Simulation summary

LAK on r²SCAN geometries gives an In atom (bonded to 6 O; 3.18 Å from the defect) at interstitial H (charge +1; as a hydroxyl; nearest metals In at 2.5 Å, In at 2.6 Å, In at 2.8 Å, Ga at 2.8 Å and In at 3.1 Å) in amorphous In-Ga-O with In:Ga = 2:1 (remark: such values missed their lab check, which had only other elements; a learned potential made the glass) a ¹¹⁵In quadrupolar coupling constant C_Q of -203 MHz.
HSE06 on r²SCAN geometries predicts that an In atom (bonded to 5 O; to 6 O without the defect; 2.45 Å from the defect) at an O vacancy (charge +2; the missing O was bonded to 2 In and 1 Zn; nearest metals Zn at 2.3 Å, In at 2.3 Å, In at 2.5 Å, Zn at 3.0 Å and Zn at 3.1 Å) in amorphous In-Zn-O with In:Zn = 5:1 (remark: such values missed their lab check, which had only other elements; a learned potential made the glass; the sign means little, as η is near 1) has a ¹¹⁵In quadrupolar coupling constant C_Q of -270 MHz.
HSE06 on r²SCAN geometries gives an In atom (bonded to 6 O; to 7 O without the defect; 2.96 Å from the defect) at interstitial H (charge +1; as a hydroxyl; nearest metals Ga at 2.4 Å, In at 2.5 Å, In at 2.8 Å, In at 2.9 Å and In at 3.0 Å) in amorphous In-Ga-Zn oxide (In:Ga:Zn = 3:2:1) (remark: such values missed their lab check, which had only other elements; a learned potential made the glass) a ¹¹⁵In quadrupolar coupling constant C_Q of -299 MHz.
r²SCAN predicts that an In atom (bonded to 5 O; to 6 O without the defect; 1.80 Å from the defect) at an O vacancy with one H 3.7 Å away (charge -1; as H on metal; the missing O was bonded to 1 In and 2 Zn; the metals nearest to the vacant site are Zn at 1.7 Å, In at 1.8 Å, Zn at 1.8 Å, Zn at 3.0 Å and In at 3.4 Å) in amorphous In-Zn-O with In:Zn = 2:1 (remark: such values missed their lab check, which had only other elements; a learned potential made the glass; it may ionize in a larger cell; metals trap two of the electrons, and in HSE06 such forms are almost never as stable as charge +1) has a ¹¹⁵In quadrupolar coupling constant C_Q of 181 MHz and an electric-field-gradient (EFG) asymmetry η of 0.75.
HSE06 on r²SCAN geometries predicts that an In atom (bonded to 6 O; 2.82 Å from the defect) at interstitial H (charge -1; as a hydroxyl; nearest metals Ga at 2.3 Å, Ga at 2.4 Å, In at 2.8 Å, In at 2.8 Å and Zn at 2.9 Å) in amorphous mixed oxide of indium, gallium and zinc in the atomic proportions 1:1:2 (remark: such values missed their lab check, which had only other elements; a learned potential made the glass; it may ionize in a larger cell; metals trap two of the electrons, and in HSE06 such forms are almost never as stable as charge +1; includes a lasting rearrangement of the glass) has a ¹¹⁵In quadrupolar coupling constant C_Q of -88 MHz.
HSE06 on r²SCAN geometries gives an In atom (bonded to 6 O; 3.74 Å from the defect) at an O vacancy holding one H (charge -1; as H on metal; the missing O was bonded to 3 In and 1 Zn; nearest metals In at 2.1 Å, In at 2.1 Å, In at 2.4 Å, Zn at 2.4 Å and Zn at 3.0 Å) in amorphous InGaZnO4 (remark: such values missed their lab check, which had only other elements; a learned potential made the glass; it may ionize in a larger cell; metals trap two of the electrons, and in HSE06 such forms are almost never as stable as charge +1) a ¹¹⁵In quadrupolar coupling constant C_Q of -206 MHz.
r²SCAN predicts that an In atom (bonded to 6 O; 3.77 Å from the defect) at an O vacancy holding one H (charge +1; as H on metal; the missing O was bonded to 4 In; nearest metals In at 2.1 Å, In at 2.2 Å, In at 2.4 Å, In at 2.7 Å and Zn at 3.0 Å) in amorphous mixed oxide of indium, gallium and zinc in the atomic proportions 2:1:3 (remark: such values missed their lab check, which had only other elements; a learned potential made the glass; the sign means little, as η is near 1) has a ¹¹⁵In quadrupolar coupling constant C_Q of 140 MHz and an electric-field-gradient (EFG) asymmetry η of 0.93.
LAK on r²SCAN geometries gives an In atom (bonded to 5 O; to 6 O without the defect; 1.96 Å from the defect) at an O vacancy (charge +2; the missing O was bonded to 3 In and 1 Ga; nearest metals In at 2.0 Å, In at 2.1 Å, Ga at 2.3 Å, In at 2.5 Å and Ga at 3.3 Å) in amorphous In-Ga-O with In:Ga = 1:1 (remark: such values missed their lab check, which had only other elements; a learned potential made the glass) a ¹¹⁵In quadrupolar coupling constant C_Q of 301 MHz.
HSE06 on r²SCAN geometries predicts that an In atom (bonded to 5 O at 2.05 to 2.21 Å) in amorphous In2O3 (defect-free, quenched sample 5) (remark: such values missed their lab check, which had only other elements; a learned potential made the glass; the sign means little, as η is near 1) has a ¹¹⁵In quadrupolar coupling constant C_Q of 308 MHz.
r²SCAN predicts that an In atom (bonded to 5 O; to 6 O without the defect; 2.47 Å from the defect) at an O vacancy (charge 0; the missing O was bonded to 4 In; nearest metals In at 1.5 Å, In at 2.2 Å, In at 2.2 Å, In at 2.5 Å and In at 3.7 Å) in amorphous In-Ga-O with In:Ga = 3:1 (remark: such values missed their lab check, which had only other elements; a learned potential made the glass) has a ¹¹⁵In quadrupolar coupling constant C_Q of 275 MHz and an electric-field-gradient (EFG) asymmetry η of 0.81.
HSE06 on r²SCAN geometries gives an In atom (with a share of the trapped electrons; neighbours O at 2.17, 2.20, 2.23 and 2.37 Å; nearest metal In at 2.81 Å; 2.63 Å from the defect) at interstitial H (charge -1; as a hydroxyl; nearest metals In at 2.6 Å, In at 2.6 Å, In at 2.7 Å, Ga at 3.1 Å and In at 3.1 Å) in amorphous mixed oxide of indium, gallium and zinc in the atomic proportions 4:1:1 (remark: such values missed their lab check, which had only other elements; a learned potential made the glass; metals trap two of the electrons, and in HSE06 such forms are almost never as stable as charge +1; includes a lasting rearrangement of the glass) a ¹¹⁵In quadrupolar coupling constant C_Q of -283 MHz and an electric-field-gradient (EFG) asymmetry η of 0.72.
HSE06 on r²SCAN geometries gives an In atom (bonded to 5 O; 2.92 Å from the defect) at two interstitial H from a split H2 (charge 0; as one H on metal and a hydroxyl; the metals nearest to either H are Zn at 1.7 Å, Zn at 2.0 Å, In at 2.5 Å, In at 2.6 Å and In at 2.6 Å) in amorphous mixed oxide of indium, gallium and zinc in the atomic proportions 5:1:3 (remark: such values missed their lab check, which had only other elements; a learned potential made the glass) a ¹¹⁵In quadrupolar coupling constant C_Q of -243 MHz.
r²SCAN predicts that an In atom (with a share of the trapped electrons; neighbours O at 2.12 and 2.40 Å; nearest metal Zn at 3.06 Å; 2.96 Å from the defect) at interstitial H (charge -1; as a hydroxyl; nearest metals Ga at 2.4 Å, Zn at 2.6 Å, In at 3.0 Å, Ga at 3.1 Å and Ga at 3.5 Å) in amorphous mixed oxide of indium, gallium and zinc in the atomic proportions 1:2:1 (remark: such values missed their lab check, which had only other elements; a learned potential made the glass; it may ionize in a larger cell; metals trap two of the electrons, and in HSE06 such forms are almost never as stable as charge +1) has a ¹¹⁵In quadrupolar coupling constant C_Q of -401 MHz and an electric-field-gradient (EFG) asymmetry η of 0.55.
HSE06 on r²SCAN geometries gives an In atom (bonded to 5 O at 2.04 to 2.14 Å) in amorphous mixed oxide of indium, gallium and zinc in the atomic proportions 2:3:1 (defect-free, quenched sample 5) (remark: such values missed their lab check, which had only other elements; a learned potential made the glass) a ¹¹⁵In quadrupolar coupling constant C_Q of 189 MHz.
HSE06 on r²SCAN geometries predicts that an In atom (neighbours O at 2.03, 2.15, 2.19 and 2.25 Å; H at 1.78 Å; nearest metal Zn at 3.00 Å; 1.78 Å from the defect) at an O vacancy holding two H (charge 0; as two H on metals; the missing O was bonded to 1 In, 1 Ga and 2 Zn; nearest metals Ga at 1.8 Å, Zn at 2.1 Å, In at 2.4 Å, Zn at 2.6 Å and Ga at 3.3 Å) in amorphous In-Ga-Zn oxide (In:Ga:Zn = 1:1:4) (remark: such values missed their lab check, which had only other elements; a learned potential made the glass) has a ¹¹⁵In quadrupolar coupling constant C_Q of -430 MHz and an electric-field-gradient (EFG) asymmetry η of 0.82.
r²SCAN predicts that an In atom (bonded to 6 O; 3.50 Å from the defect) at interstitial H (charge -1; as H on metal; nearest metals In at 1.9 Å, In at 2.1 Å, Ga at 2.3 Å, Ga at 2.6 Å and In at 2.8 Å) in amorphous In-Ga-Zn oxide (In:Ga:Zn = 10:1:1) (remark: such values missed their lab check, which had only other elements; a learned potential made the glass; usually not the lowest form at this charge) has a ¹¹⁵In quadrupolar coupling constant C_Q of 111 MHz and an electric-field-gradient (EFG) asymmetry η of 0.63.
HSE06 on r²SCAN geometries gives an In atom (with a share of the trapped electrons; neighbours O at 2.13, 2.24, 2.25, 2.26 and 2.31 Å; nearest metal In at 2.89 Å; 2.47 Å from the defect) at an O vacancy holding one H (charge -1; as H on metal; the missing O was bonded to 4 In; nearest metals In at 2.1 Å, In at 2.1 Å, In at 2.5 Å, In at 2.6 Å and In at 2.8 Å) in amorphous In-Ga-Zn oxide (In:Ga:Zn = 3:1:1) (remark: such values missed their lab check, which had only other elements; a learned potential made the glass; it may ionize in a larger cell; metals trap two of the electrons, and in HSE06 such forms are almost never as stable as charge +1) a ¹¹⁵In quadrupolar coupling constant C_Q of 189 MHz and an electric-field-gradient (EFG) asymmetry η of 0.22.
LAK on r²SCAN geometries gives an In atom (bonded to 5 O; 3.04 Å from the defect) at interstitial H (charge -1; as a hydroxyl; nearest metals Zn at 2.4 Å, Zn at 2.4 Å, Zn at 2.7 Å, Zn at 2.7 Å and Zn at 3.0 Å) in amorphous In-Zn-O with In:Zn = 1:5 (remark: such values missed their lab check, which had only other elements; a learned potential made the glass; it may ionize in a larger cell; metals trap two of the electrons, and in HSE06 such forms are almost never as stable as charge +1; includes a lasting rearrangement of the glass) a ¹¹⁵In quadrupolar coupling constant C_Q of -173 MHz.
LAK on r²SCAN geometries gives an In atom (bonded to 6 O; 2.65 Å from the defect) at interstitial H (charge -1; as a hydroxyl; nearest metals In at 2.5 Å, In at 2.7 Å, In at 2.8 Å, In at 2.8 Å and In at 3.1 Å) in amorphous In-Zn oxide (In:Zn = 1:1) (remark: such values missed their lab check, which had only other elements; a learned potential made the glass; it may ionize in a larger cell; metals trap two of the electrons, and in HSE06 such forms are almost never as stable as charge +1) a ¹¹⁵In quadrupolar coupling constant C_Q of 141 MHz.
r²SCAN gives an In atom (bonded to 5 O; to 6 O without the defect; 2.55 Å from the defect) at an O vacancy with one H 3.9 Å away (charge -1; as H on metal; the missing O was bonded to 1 In and 3 Zn; the metals nearest to the vacant site are In at 1.7 Å, Zn at 1.8 Å, In at 2.4 Å, In at 2.5 Å and Zn at 3.2 Å) in amorphous In-Zn-O with In:Zn = 1:2 (remark: such values missed their lab check, which had only other elements; a learned potential made the glass; it may ionize in a larger cell; metals trap two of the electrons, and in HSE06 such forms are almost never as stable as charge +1; includes a lasting rearrangement of the glass) a ¹¹⁵In quadrupolar coupling constant C_Q of 254 MHz and an electric-field-gradient (EFG) asymmetry η of 0.86.